{"compound": "low-density non-crystalline InGaZnO4 (mass density 5.53 g/cm³)", "system": "O atom (bonded to 2 In and 1 Ga; 3.45 Å from the defect) at an O vacancy holding one H (charge +1; as H on metal; the missing O was bonded to 2 In and 1 Ga; nearest metals Ga at 2.0 Å, In at 2.1 Å, In at 2.7 Å, Ga at 3.0 Å and Zn at 3.3 Å)", "method": "HSE06 on r2SCAN geometries", "remark": "such values missed their lab check; a learned potential made the glass", "oxygen-17 quadrupolar coupling C_Q [MHz]": 5.39}